Pt2Pd3K4Cs6C10 (Cm, monoclinic) by r2SCAN => total magnetic moment per atom 0.00 Bohr magnetons per atom
HfSnO4 (Pmc21) by PBE0 => total magnetic moment per atom 0.00 Bohr magnetons per atom